Compound	Case	Functional	Remark	Al 2p3/2 binding energy shift relative to Al bonded to 2 C and Cl in gas-phase AlMe2Cl [eV]
bare α-Al2O3(0001)	Al atom (bonded to 2 C and Cl, and to 3 O of the surface) of intact adsorbed AlMe2Cl, coverage 0.73 per nm²	HSE06 ΔSCF on r²SCAN+rVV10 geometries	not checked against measurements	-0.42